## o-HfO$_2$ in #29, hydrogen at an interstitial site neighboring lanthanum on the hafnium site ($\mathrm{H_{i}}$–$\mathrm{La_{Hf}}$), charge -1, spin 1/2, about C1 symmetry, nucleus: H with 1 O at 1.61 Å, 2 Hf at 2.21 to 2.48 Å and 1 La at 2.34 Å, part of the defect and with the most spin
DD-PBE0 on HSE06 geometries results
remark: this charge is never the stable one; the electron may be partly the host's own
isotropic ¹H hyperfine coupling a: 867 MHz
axial ¹H hyperfine coupling b (A∥ = a + 2b): 5.32 MHz
net spin on the atom (in its Voronoi cell): 0.499 electrons

## theta-Al$_2$O$_3$ in #12, hydrogen at an interstitial site neighboring hydrogen at an interstitial site ($\mathrm{H_{i}}$–$\mathrm{H_{i}}$), charge +1, spin 1/2, about C1 symmetry, nucleus: H with 1 O at 0.97 Å, part of the defect, 2.94 Å from the atom with the most spin
PBEsol on HSE06 geometries results
remark: this charge is never the stable one
isotropic ¹H hyperfine coupling a: 0.04 MHz
axial ¹H hyperfine coupling b (A∥ = a + 2b): 2.10 MHz
net spin on the atom (in its Voronoi cell): -0.001 electrons

## aluminum nitride (AlN), hydrogen at an interstitial site neighboring magnesium on the aluminum site ($\mathrm{H_{i}}$–$\mathrm{Mg_{Al}}$), charge -1, spin 1/2, about Cs symmetry, nucleus: H with 3 Al at 1.97 to 2.06 Å and 3 N at 2.07 to 2.14 Å, part of the defect and with the most spin
r²SCAN on HSE06 geometries results
remark: this charge is never the stable one
isotropic ¹H hyperfine coupling a: 1116 MHz
axial ¹H hyperfine coupling b (A∥ = a + 2b): 1.54 MHz
net spin on the atom (in its Voronoi cell): 0.511 electrons

## gallium arsenide (GaAs), hydrogen at an interstitial site neighboring boron on the gallium site ($\mathrm{H_{i}}$–$\mathrm{B_{Ga}}$), charge 0, spin 1/2, about C3v symmetry, nucleus: H with 1 B at 1.23 Å, part of the defect, 2.02 Å from the atom with the most spin
r²SCAN on HSE06 geometries results
isotropic ¹H hyperfine coupling a: 45.1 MHz
axial ¹H hyperfine coupling b (A∥ = a + 2b): 21.6 MHz
net spin on the atom (in its Voronoi cell): 0.119 electrons